Relaxed structures from a DFT study of an O vacancy near the interface of orthorhombic Hf0.5Zr0.5O2(100) on amorphous Al2O3

They can include metastable forms and reference structures, such as a clean host or a free molecule. Learned potentials proposed many of the starting structures, and made any amorphous part.

A reaction's end (Al54H2Hf25O180Zr25), relaxed in r2SCAN:
286
Lattice="11.3069 0 0 0.0483 11.343 0 0 0 24.4208" pbc="T T T"
O 7.106 3.962 0.033
O 6.191 1.594 0.08
O 8.614 6.123 0.149
O 3.611 8.187 0.112
O 7.511 8.704 0.117
O 4.481 10.78 0.093
O 1.377 3.41 0.157
O 4.689 4.485 0.22
O 10.077 10.084 0.378
O 8.989 2.176 0.503
O 11.121 6.452 0.511
O 1.808 10.986 0.526
Zr 6.424 11.094 0.934
Zr 1.908 1.653 1.133
Zr 8.863 4.252 1.141
Zr 4.136 6.39 1.052
Zr 11.099 8.323 1.227
Hf 1.07 5.069 1.414
Hf 9.875 0.615 1.545
Hf 5.537 3.041 1.452
Hf 7.543 7.214 1.498
Hf 3.249 9.735 1.46
O 3.786 1.818 1.794
O 8.168 10.946 1.963
O 10.651 4.037 2.066
O 1.548 8.593 2.063
O 5.927 6.162 2.222
O 9.44 7.918 2.412
O 0.416 1.132 2.495
O 2.795 5.635 2.525
O 5.092 10.207 2.466
O 7.309 3.405 2.551
O 6.066 1.212 2.692
O 3.865 7.995 2.73
O 1.634 3.39 2.772
O 8.368 5.668 2.784
O 10.579 10.264 2.856
O 0.375 6.402 3.092
O 7.095 8.533 3.107
O 2.647 10.932 3.125
O 9.396 1.754 3.217
O 4.876 3.93 3.213
Zr 4.356 0.635 3.72
Zr 8.805 9.654 3.705
Zr 11.15 2.887 3.778
Zr 2.116 7.426 3.787
Zr 6.591 5.126 3.86
Hf 7.559 1.837 4.067
Hf 3.073 4.08 4.107
Hf 9.88 6.367 4.065
Hf 5.327 8.651 4.087
Hf 0.807 10.893 4.098
O 3.176 2.014 4.62
O 9.999 4.333 4.648
O 0.946 8.856 4.644
O 7.715 11.109 4.62
O 5.437 6.61 4.692
O 0.148 1.272 5.134
O 2.413 5.819 5.128
O 9.216 8.092 5.089
O 4.689 10.386 5.124
O 6.941 3.525 5.18
O 5.803 1.297 5.364
O 1.312 3.544 5.393
O 8.091 5.83 5.37
O 3.555 8.123 5.384
O 10.367 10.364 5.432
O 8.84 2.008 5.828
O 4.348 4.284 5.837
O 11.129 6.559 5.799
O 6.623 8.844 5.805
O 2.088 11.072 5.839
Zr 1.957 1.781 6.404
Zr 8.753 4.078 6.406
Zr 4.228 6.361 6.412
Zr 11.015 8.624 6.401
Zr 6.513 10.898 6.39
Hf 9.984 0.607 6.725
Hf 5.502 2.869 6.738
Hf 0.973 5.139 6.714
Hf 7.769 7.416 6.706
Hf 3.265 9.692 6.749
O 6.084 6.255 7.249
O 3.794 1.704 7.295
O 10.595 3.964 7.281
O 1.544 8.572 7.296
O 8.324 10.803 7.307
O 0.463 1.099 7.747
O 2.742 5.646 7.719
O 7.27 3.398 7.76
O 9.53 7.943 7.768
O 5.061 10.184 7.805
O 6.154 1.14 8.03
O 1.627 3.375 8.037
O 8.457 5.661 7.969
O 3.902 7.947 8.016
O 10.659 10.194 8.039
O 0.384 6.287 8.418
O 9.408 1.75 8.486
O 4.912 3.969 8.482
O 7.177 8.488 8.461
O 2.694 10.801 8.506
Zr 11.12 2.854 9.045
Zr 6.638 5.155 9.01
Zr 2.116 7.381 9.021
Zr 4.402 0.571 9.052
Zr 8.855 9.705 9.091
Hf 3.111 3.993 9.35
Hf 9.889 6.396 9.33
Hf 0.828 10.823 9.308
Hf 7.609 1.842 9.411
Hf 5.399 8.569 9.41
O 5.369 6.523 9.833
O 3.216 1.96 9.944
O 0.956 8.83 9.925
O 10.069 4.364 9.954
O 7.71 11.158 9.958
O 0.181 1.187 10.341
O 7.016 3.578 10.343
O 2.449 5.708 10.252
O 9.317 8.113 10.444
O 8.076 5.888 10.54
O 4.763 10.322 10.517
O 10.314 10.435 10.648
O 5.747 1.343 10.722
O 1.33 3.451 10.688
O 3.538 8.054 10.68
O 11.183 6.628 11.049
O 6.806 8.882 11.016
O 8.854 1.982 11.168
O 4.368 4.231 11.215
O 2.136 10.925 11.196
Zr 1.886 1.559 11.55
Zr 8.621 4.14 11.645
Zr 4.134 6.264 11.643
Zr 11.071 8.769 11.675
Zr 6.557 10.858 11.717
Hf 0.822 5.062 11.807
Hf 7.925 7.414 11.977
Hf 3.423 9.562 12.096
Hf 10.026 0.637 12.196
Hf 5.329 2.73 12.215
O 5.948 6.828 12.339
O 10.47 3.997 12.524
O 2.294 6.013 12.733
O 8.479 10.664 12.721
O 3.403 2.046 12.788
O 1.545 8.562 12.795
H 10.734 6.085 12.943
O 0.425 1.652 12.985
O 7.08 3.402 12.972
O 8.367 5.696 13.104
O 11.137 10.381 13.132
O 6.118 0.923 13.22
O 9.779 8.069 13.229
O 5.24 9.805 13.189
O 3.891 7.722 13.42
H 11.179 6.078 13.578
O 7.435 8.256 13.831
O 9.421 1.999 13.913
O 1.3 4.014 13.931
Al 5.681 7.827 13.889
O 2.9 10.46 13.895
Al 10.97 3.016 13.95
Al 2.273 7.244 14.05
O 4.371 3.916 14.105
Al 8.744 9.483 14.111
Al 2.842 3.031 14.179
Al 1.223 9.953 14.195
Al 7.909 2.76 14.373
Al 7.703 5.795 14.748
Al 6.429 0.335 14.849
O 5.949 6.129 14.802
Al 10.327 7.345 15.023
Al 4.244 9.977 15.005
Al 4.475 5.249 15.208
O 1.577 8.428 15.266
O 7.809 10.555 15.268
O 8.061 4.181 15.422
O 2.756 5.935 15.353
O 7 1.829 15.503
O 2.324 2.181 15.527
Al 0.838 5.133 15.484
O 5.303 8.556 15.485
O 10.042 9.104 15.5
O 10.755 3.914 15.59
O 0.805 11.013 15.644
O 5.034 -0.001 15.812
O 8.861 6.662 15.8
Al 1.669 0.972 16.489
O 3.246 9.934 16.509
Al 11.044 10.04 16.631
Al 9.327 4.035 16.669
O 4.432 4.913 16.95
Al 2.214 8.644 16.949
Al 6.12 8.177 17.01
Al 8.242 10.319 16.968
Al 7.31 2 17.202
O 9.059 2.367 17.273
O 1.196 5.197 17.288
O 7.848 8.665 17.38
Al 2.927 5.672 17.523
O 6.615 6.492 17.459
Al 4.338 11.011 17.489
O 9.83 10.961 17.48
O 0.482 1.445 17.737
Al 8.526 6.909 17.718
O 7.311 0.307 17.761
O 2.79 0.658 17.831
O 3.083 7.396 17.793
O 0.731 9.187 17.821
O 6.423 3.234 17.911
Al 5.929 4.879 17.912
O 5.32 9.432 17.929
O 8.942 5.097 18.02
Al 10.126 1.271 18.174
O 10.329 7.156 18.274
Al 0.216 5.858 18.626
O 5.055 0.31 18.998
Al 1.649 1.104 19.165
O 3.117 5.366 19.333
Al 0.042 8.351 19.314
Al 6.888 0.105 19.472
O 1.209 7.009 19.514
Al 4.979 9.238 19.615
O 5.853 4.963 19.677
O 7.969 6.839 19.726
O 10.162 2.1 19.769
O 1.657 2.855 19.752
O 10.829 4.729 19.785
Al 3.049 7.263 19.788
O 3.203 9.221 19.845
O 4.973 7.501 19.886
Al 9.02 5.14 19.968
O 0.523 11.209 19.97
O 8.715 0.158 20.097
O 9.824 8.922 20.136
O 4.431 2.849 20.318
O 8.104 3.698 20.324
Al 3.034 3.892 20.256
Al 6.293 6.484 20.345
Al 4.448 1.095 20.442
O 6.771 1.641 20.36
Al 0.056 3.191 20.412
O 6.396 10.018 20.355
O 2.763 0.561 20.498
Al 6.253 3.393 20.455
Al 8.565 1.964 20.647
Al 2.044 10.265 20.749
Al 10.234 10.616 20.661
O 0.818 8.96 20.976
Al 8.899 7.718 21.145
O 9.302 6.005 21.569
O 3.025 7.187 21.814
O 2.495 4.302 21.945
O 5.001 0.311 21.967
O 7.734 8.728 22.045
O 0.192 2.748 22.119
O 6.411 6.272 22.081
Al 6.323 10.306 22.104
O 6.194 3.536 22.271
O 8.711 2.069 22.414
O 0.455 6.36 22.438
Al 0.268 8.121 22.408
O 2.774 10.118 22.42
O 10.3 10.584 22.414
Al 2.115 5.911 22.648
O 5.287 8.91 22.564
Al 3.582 8.571 22.807
Al 1.77 2.98 22.911
O 9.862 8.002 22.897
Al 3.643 0.153 23.109
Al 6.581 7.795 23.117
Al 10.049 6.005 23.29
O 2.723 1.608 23.385
Al 7.246 2.502 23.366
Al 10.166 2.465 23.426
Al 6.04 4.992 23.401
Al 8.846 9.597 23.407
O 7.433 10.886 23.384
O 10.027 4.226 23.767
O 0.817 8.938 23.832
Al 0.252 10.684 23.819
O 11.146 1.101 24.233
O 5.913 6.694 24.335
O 2.409 5.843 24.376

A reaction's end (Al54H2Hf25O180Zr25), relaxed in r2SCAN:
286
Lattice="11.3069 0 0 0.0483 11.343 0 0 0 24.4208" pbc="T T T"
O 7.103 3.954 0.025
O 6.184 1.591 0.075
O 8.612 6.114 0.148
O 3.61 8.182 0.117
O 7.513 8.692 0.11
O 4.478 10.774 0.09
O 1.37 3.397 0.168
O 4.685 4.479 0.217
O 10.075 10.072 0.376
O 8.982 2.169 0.5
O 11.119 6.442 0.508
O 1.802 10.977 0.526
Zr 6.42 11.095 0.931
Zr 1.909 1.64 1.139
Zr 8.86 4.246 1.139
Zr 4.136 6.386 1.053
Zr 11.1 8.31 1.225
Hf 1.07 5.064 1.419
Hf 9.873 0.61 1.544
Hf 5.537 3.041 1.452
Hf 7.545 7.211 1.497
Hf 3.248 9.733 1.462
O 3.786 1.819 1.796
O 8.165 10.944 1.957
O 10.646 4.036 2.065
O 1.548 8.594 2.06
O 5.928 6.16 2.218
O 9.44 7.919 2.411
O 0.412 1.134 2.495
O 7.309 3.409 2.548
O 2.795 5.636 2.526
O 5.09 10.213 2.465
O 6.067 1.216 2.693
O 3.866 7.999 2.729
O 1.631 3.394 2.781
O 8.37 5.669 2.786
O 10.573 10.271 2.858
O 0.374 6.409 3.088
O 7.094 8.536 3.1
O 2.645 10.943 3.12
O 9.394 1.758 3.213
O 4.875 3.934 3.21
Zr 4.354 0.645 3.72
Zr 8.8 9.66 3.703
Zr 11.146 2.892 3.78
Zr 2.116 7.433 3.787
Zr 6.59 5.132 3.861
Hf 7.56 1.846 4.067
Hf 3.073 4.089 4.11
Hf 9.88 6.376 4.065
Hf 5.328 8.662 4.084
Hf 0.804 10.902 4.097
O 3.178 2.024 4.623
O 0.946 8.866 4.639
O 7.717 11.12 4.618
O 10.007 4.344 4.652
O 5.441 6.622 4.685
O 0.15 1.284 5.134
O 2.414 5.829 5.125
O 9.219 8.103 5.087
O 4.69 10.399 5.122
O 6.944 3.534 5.178
O 5.806 1.309 5.369
O 1.315 3.555 5.407
O 8.097 5.84 5.37
O 3.558 8.136 5.378
O 10.37 10.378 5.435
O 8.848 2.025 5.825
O 4.355 4.298 5.831
O 11.132 6.572 5.801
O 6.629 8.859 5.799
O 2.09 11.087 5.835
Zr 1.957 1.794 6.41
Zr 8.757 4.092 6.407
Zr 4.236 6.375 6.407
Zr 11.018 8.639 6.402
Zr 6.516 10.912 6.39
Hf 9.99 0.624 6.726
Hf 5.503 2.885 6.74
Hf 0.973 5.155 6.719
Hf 7.777 7.432 6.704
Hf 3.27 9.708 6.742
O 6.096 6.266 7.236
O 3.794 1.725 7.299
O 10.594 3.989 7.295
O 1.55 8.59 7.285
O 8.326 10.83 7.309
O 0.465 1.118 7.747
O 2.743 5.666 7.705
O 7.272 3.417 7.756
O 9.536 7.959 7.763
O 5.062 10.211 7.804
O 6.157 1.164 8.039
O 8.469 5.679 7.976
O 3.916 7.966 8
O 10.661 10.213 8.038
O 1.621 3.399 8.059
O 0.389 6.302 8.438
O 7.181 8.52 8.447
O 9.413 1.777 8.486
O 4.909 3.993 8.48
O 2.697 10.819 8.502
Zr 6.648 5.171 9.004
Zr 2.134 7.402 9.012
Zr 4.398 0.601 9.055
Zr 11.116 2.885 9.061
Zr 8.857 9.726 9.087
Hf 9.898 6.406 9.343
Hf 0.833 10.841 9.305
Hf 7.618 1.868 9.415
Hf 3.11 4.026 9.358
Hf 5.404 8.601 9.399
O 5.392 6.553 9.808
O 3.202 1.99 9.948
O 0.951 8.837 9.912
O 10.063 4.379 9.989
O 7.727 11.191 9.971
O 2.473 5.752 10.229
O 0.191 1.212 10.327
O 7.042 3.604 10.338
O 9.324 8.13 10.422
O 8.076 5.912 10.54
O 4.769 10.354 10.511
O 10.318 10.454 10.643
O 5.748 1.373 10.726
O 1.312 3.515 10.745
O 3.558 8.087 10.661
O 6.815 8.912 11.002
O 11.154 6.632 11.133
O 8.891 2.025 11.179
O 4.394 4.24 11.206
O 2.136 10.954 11.189
Zr 1.875 1.592 11.543
Zr 4.162 6.283 11.607
Zr 8.622 4.181 11.659
Zr 11.072 8.771 11.657
Zr 6.551 10.879 11.712
Hf 0.81 5.108 11.916
Hf 7.922 7.439 11.969
Hf 3.419 9.582 12.088
Hf 10.019 0.64 12.192
Hf 5.316 2.741 12.23
O 5.944 6.862 12.326
O 10.456 4.16 12.66
O 2.433 5.919 12.708
O 1.568 8.569 12.728
O 8.473 10.687 12.728
O 3.4 2.023 12.795
O 0.395 1.69 12.967
O 7.074 3.405 12.967
O 8.311 5.717 13.097
O 11.144 10.378 13.116
O 6.11 0.928 13.225
O 9.723 8.087 13.173
O 5.228 9.82 13.189
O 3.86 7.743 13.433
H 0.284 6.506 13.756
O 7.408 8.271 13.824
O 9.416 2.017 13.918
Al 2.194 7.207 13.947
Al 5.661 7.821 13.881
O 2.881 10.452 13.898
Al 10.954 3.035 13.969
O 1.323 3.976 13.984
O 4.371 3.875 14.144
Al 8.715 9.488 14.104
Al 2.855 2.977 14.202
Al 1.212 9.935 14.183
Al 7.888 2.745 14.367
Al 7.667 5.778 14.743
Al 6.4 0.319 14.85
O 5.905 6.113 14.782
Al 10.316 7.325 14.843
Al 4.231 9.94 14.987
Al 4.413 5.255 15.196
O 1.488 8.365 15.214
O 2.653 5.897 15.318
O 7.793 10.55 15.271
O 8.052 4.166 15.417
O 10.048 9.062 15.437
O 6.984 1.81 15.5
O 5.311 8.543 15.481
O 2.32 2.152 15.56
O 10.772 3.917 15.618
Al 0.959 4.983 15.581
O 0.792 10.976 15.642
O 8.892 6.638 15.723
O 5.053 11.311 15.812
H 0.035 6.428 15.879
Al 1.651 0.926 16.494
O 3.226 9.854 16.485
Al 11.026 9.979 16.605
Al 9.32 4.015 16.661
O 4.423 4.926 16.946
Al 2.179 8.564 16.899
Al 6.134 8.154 16.993
Al 8.23 10.306 16.965
Al 7.305 1.98 17.195
O 9.055 2.344 17.264
O 1.274 5.04 17.389
O 6.644 6.466 17.41
O 7.866 8.639 17.355
Al 4.314 10.949 17.48
O 9.829 10.927 17.457
Al 2.953 5.619 17.64
O 0.477 1.428 17.738
Al 8.558 6.884 17.672
O 7.306 0.289 17.759
O 2.766 0.583 17.831
O 3.059 7.353 17.791
O 0.713 9.126 17.794
O 6.409 3.212 17.894
Al 5.947 4.865 17.885
O 5.322 9.395 17.922
O 8.93 5.077 18.002
Al 10.119 1.24 18.165
O 10.332 7.1 18.303
Al 0.231 5.808 18.638
O 5.041 0.267 18.99
Al 1.642 1.078 19.165
Al 0.042 8.31 19.311
O 3.156 5.354 19.415
Al 6.882 0.084 19.467
O 1.217 6.97 19.521
Al 4.982 9.221 19.611
O 5.867 4.948 19.651
O 7.962 6.822 19.72
O 10.159 2.068 19.763
O 1.657 2.832 19.764
O 10.815 4.696 19.789
Al 3.05 7.258 19.825
O 4.974 7.484 19.883
O 3.208 9.2 19.852
Al 9.012 5.13 19.959
O 0.521 11.181 19.964
O 8.71 0.135 20.087
O 9.827 8.901 20.128
O 6.765 1.623 20.345
O 4.432 2.825 20.314
O 8.103 3.679 20.311
Al 3.032 3.858 20.294
Al 6.293 6.465 20.339
Al 4.446 1.069 20.432
Al 0.047 3.16 20.412
Al 6.252 3.379 20.442
O 6.399 9.998 20.353
O 2.759 0.542 20.498
Al 8.561 1.944 20.639
Al 2.041 10.245 20.748
Al 10.23 10.594 20.654
O 0.823 8.93 20.969
Al 8.893 7.701 21.134
O 9.297 5.991 21.563
O 3.024 7.176 21.826
O 5 0.295 21.961
O 2.49 4.28 21.968
O 7.734 8.714 22.04
O 0.182 2.727 22.12
O 6.405 6.258 22.075
Al 6.323 10.291 22.102
O 6.19 3.527 22.26
O 8.701 2.054 22.407
O 0.452 6.344 22.437
Al 0.264 8.106 22.406
O 2.769 10.106 22.42
O 10.301 10.566 22.407
O 5.285 8.897 22.563
Al 2.111 5.896 22.657
Al 3.581 8.564 22.814
Al 1.753 2.962 22.924
O 9.859 7.987 22.894
Al 3.64 0.144 23.103
Al 6.58 7.782 23.112
Al 10.044 5.993 23.285
O 2.716 1.595 23.387
Al 7.238 2.496 23.358
Al 10.154 2.452 23.425
Al 6.035 4.983 23.396
Al 8.845 9.582 23.405
O 7.43 10.874 23.382
O 10.021 4.214 23.762
O 0.815 8.927 23.828
Al 0.248 10.672 23.818
O 11.138 1.089 24.231
O 5.91 6.684 24.33
O 2.406 5.837 24.383

A reaction's end (Al54H2Hf25O180Zr25), relaxed in r2SCAN:
286
Lattice="11.3069 0 0 0.0483 11.343 0 0 0 24.4208" pbc="T T T"
O 7.107 3.958 0.029
O 6.191 1.592 0.078
O 8.614 6.12 0.149
O 3.612 8.182 0.11
O 7.509 8.702 0.12
O 4.485 10.775 0.092
O 1.379 3.407 0.154
O 4.688 4.481 0.22
O 10.077 10.08 0.382
O 8.989 2.174 0.501
O 11.123 6.449 0.509
O 1.813 10.985 0.523
Zr 6.425 11.093 0.934
Zr 1.91 1.65 1.132
Zr 8.864 4.25 1.139
Zr 4.137 6.387 1.052
Zr 11.101 8.318 1.23
Hf 1.072 5.067 1.411
Hf 9.876 0.615 1.547
Hf 5.54 3.039 1.453
Hf 7.545 7.212 1.501
Hf 3.253 9.732 1.46
O 3.788 1.818 1.794
O 8.169 10.947 1.963
O 10.652 4.035 2.063
O 1.552 8.593 2.062
O 5.93 6.158 2.222
O 9.441 7.917 2.413
O 0.419 1.131 2.495
O 2.796 5.634 2.522
O 5.094 10.207 2.466
O 7.312 3.406 2.55
O 6.068 1.213 2.694
O 3.87 7.994 2.727
O 1.635 3.391 2.774
O 8.373 5.667 2.787
O 10.58 10.265 2.857
O 0.377 6.404 3.091
O 7.098 8.534 3.105
O 2.65 10.933 3.123
O 9.398 1.757 3.217
O 4.878 3.93 3.213
Zr 4.356 0.637 3.72
Zr 8.807 9.655 3.707
Zr 11.152 2.888 3.778
Zr 2.119 7.427 3.787
Zr 6.594 5.126 3.862
Hf 7.561 1.84 4.069
Hf 3.075 4.082 4.108
Hf 9.884 6.367 4.068
Hf 5.331 8.654 4.086
Hf 0.809 10.895 4.097
O 3.176 2.017 4.619
O 0.948 8.857 4.641
O 7.719 11.114 4.62
O 10.006 4.335 4.652
O 5.444 6.613 4.691
O 0.152 1.276 5.132
O 2.418 5.821 5.127
O 9.222 8.093 5.088
O 4.693 10.389 5.123
O 6.945 3.527 5.183
O 5.806 1.301 5.366
O 1.315 3.549 5.402
O 8.099 5.831 5.375
O 3.56 8.126 5.378
O 10.369 10.368 5.43
O 8.846 2.015 5.827
O 4.352 4.286 5.836
O 11.134 6.56 5.806
O 6.63 8.848 5.803
O 2.092 11.076 5.836
Zr 1.959 1.784 6.407
Zr 8.758 4.082 6.411
Zr 4.237 6.364 6.408
Zr 11.018 8.628 6.402
Zr 6.517 10.902 6.391
Hf 9.989 0.612 6.723
Hf 5.505 2.873 6.743
Hf 0.975 5.143 6.722
Hf 7.776 7.42 6.708
Hf 3.271 9.695 6.743
O 6.094 6.25 7.245
O 3.798 1.707 7.294
O 10.596 3.975 7.294
O 1.551 8.573 7.289
O 8.328 10.812 7.306
O 0.466 1.103 7.742
O 2.746 5.652 7.715
O 7.274 3.405 7.766
O 9.536 7.944 7.762
O 5.064 10.195 7.804
O 6.161 1.149 8.034
O 8.467 5.667 7.984
O 3.918 7.952 8.002
O 10.664 10.197 8.032
O 1.625 3.383 8.051
O 0.391 6.284 8.448
O 9.412 1.76 8.485
O 4.91 3.974 8.486
O 7.179 8.5 8.454
O 2.699 10.802 8.502
Zr 6.642 5.158 9.014
Zr 2.136 7.385 9.014
Zr 4.403 0.582 9.051
Zr 11.12 2.861 9.056
Zr 8.86 9.708 9.086
Hf 9.899 6.389 9.349
Hf 0.835 10.819 9.3
Hf 7.618 1.855 9.418
Hf 3.11 4.007 9.361
Hf 5.404 8.581 9.404
O 5.381 6.535 9.822
O 3.205 1.968 9.939
O 0.949 8.812 9.914
O 10.071 4.362 9.988
O 7.728 11.174 9.968
O 2.456 5.728 10.247
O 0.198 1.187 10.32
O 7.022 3.586 10.357
O 9.324 8.11 10.417
O 8.076 5.891 10.547
O 4.766 10.332 10.515
O 10.315 10.435 10.635
O 5.75 1.35 10.716
O 1.318 3.477 10.722
O 3.544 8.067 10.665
O 6.812 8.894 11.008
O 8.892 2.013 11.17
O 4.375 4.234 11.215
O 11.143 6.607 11.168
O 2.133 10.922 11.188
Zr 1.887 1.558 11.543
Zr 4.139 6.275 11.63
Zr 8.63 4.167 11.665
Zr 11.077 8.755 11.658
Zr 6.551 10.865 11.711
Hf 0.82 5.061 11.885
Hf 7.919 7.422 11.97
Hf 3.424 9.561 12.099
Hf 10.019 0.618 12.18
Hf 5.341 2.738 12.21
O 5.94 6.841 12.335
O 10.466 4.127 12.645
O 2.364 5.952 12.736
O 8.47 10.671 12.724
O 3.426 2.001 12.77
O 1.548 8.549 12.776
O 0.395 1.654 12.951
O 7.091 3.402 12.972
O 8.332 5.711 13.11
O 9.715 8.069 13.141
O 11.147 10.368 13.106
O 6.126 0.927 13.216
O 5.235 9.81 13.191
O 3.869 7.724 13.416
O 7.416 8.253 13.841
O 9.418 1.994 13.91
O 1.352 3.919 13.921
Al 5.662 7.819 13.888
O 2.89 10.461 13.89
Al 10.962 2.996 13.953
Al 2.219 7.212 14.019
O 4.4 3.853 14.122
Al 8.716 9.484 14.106
Al 2.885 2.946 14.187
Al 1.219 9.932 14.184
Al 7.907 2.749 14.373
Al 6.417 0.333 14.844
Al 7.694 5.782 14.759
O 5.936 6.113 14.796
Al 10.295 7.277 14.777
Al 4.229 9.971 15.004
Al 4.472 5.215 15.193
O 2.744 5.885 15.343
O 1.619 8.422 15.256
O 7.79 10.55 15.272
O 8.065 4.167 15.424
Al 0.887 5.068 15.367
O 10.054 9.066 15.394
O 6.994 1.822 15.504
O 2.359 2.099 15.53
O 5.279 8.544 15.486
O 10.78 3.895 15.585
O 0.789 10.979 15.636
O 8.916 6.628 15.769
O 5.076 11.335 15.811
H 0.194 7.174 16.238
Al 1.67 0.914 16.498
O 3.235 9.95 16.516
Al 11.007 9.992 16.585
Al 9.346 4.025 16.658
H 11.028 7.339 16.81
O 4.423 4.905 16.94
Al 2.208 8.656 16.949
Al 6.111 8.162 16.999
Al 8.207 10.316 16.971
Al 7.312 2.002 17.2
O 1.15 5.232 17.233
O 9.064 2.356 17.265
O 6.62 6.473 17.435
O 7.849 8.644 17.356
O 9.811 10.931 17.448
Al 2.901 5.671 17.475
Al 4.34 11.012 17.491
O 0.478 1.409 17.733
Al 8.511 6.887 17.718
O 7.3 0.309 17.767
O 3.077 7.393 17.771
O 0.699 9.174 17.816
O 2.79 0.645 17.852
O 6.417 3.228 17.916
Al 5.913 4.869 17.907
O 5.328 9.428 17.922
O 8.945 5.083 18.008
Al 10.118 1.242 18.161
O 10.279 7.118 18.415
Al 0.231 5.834 18.654
O 5.05 0.294 19.01
Al 1.642 1.09 19.168
O 3.087 5.349 19.296
Al 0.038 8.354 19.348
Al 6.883 0.105 19.48
O 1.217 7.013 19.505
Al 4.977 9.239 19.608
O 1.649 2.842 19.743
O 5.831 4.96 19.672
O 7.944 6.833 19.725
O 10.158 2.085 19.758
O 10.834 4.707 19.797
Al 3.051 7.255 19.766
O 3.199 9.218 19.832
O 4.965 7.496 19.868
Al 9.025 5.144 19.961
O 0.518 11.197 19.978
O 8.709 0.159 20.091
Al 3.025 3.884 20.239
O 9.818 8.939 20.155
O 4.423 2.843 20.313
O 8.1 3.703 20.317
Al 6.278 6.476 20.348
Al 4.437 1.089 20.447
O 6.768 1.642 20.361
Al 0.052 3.165 20.413
Al 6.246 3.391 20.45
O 6.4 10.008 20.355
O 2.754 0.556 20.511
Al 8.561 1.969 20.64
Al 10.224 10.627 20.672
Al 2.044 10.256 20.754
O 0.822 8.947 20.986
Al 8.89 7.718 21.135
O 9.302 6.01 21.56
O 3.03 7.176 21.806
O 2.489 4.296 21.931
O 5 0.303 21.966
O 7.732 8.722 22.049
O 0.192 2.731 22.119
O 6.4 6.267 22.081
Al 6.323 10.297 22.105
O 6.19 3.533 22.267
O 8.71 2.069 22.408
O 0.454 6.356 22.437
Al 0.264 8.116 22.419
O 2.778 10.106 22.42
O 10.299 10.586 22.422
Al 2.115 5.904 22.642
O 5.287 8.901 22.561
Al 3.583 8.558 22.804
Al 1.771 2.974 22.908
O 9.86 7.998 22.906
Al 3.642 0.145 23.11
Al 6.58 7.789 23.119
Al 10.046 6.003 23.287
O 2.726 1.604 23.384
Al 7.243 2.5 23.36
Al 10.164 2.46 23.426
Al 6.037 4.987 23.401
Al 8.846 9.592 23.413
O 7.433 10.882 23.383
O 10.027 4.223 23.761
O 0.818 8.937 23.836
Al 0.252 10.682 23.825
O 11.147 1.099 24.238
O 5.915 6.688 24.337
O 2.411 5.838 24.37
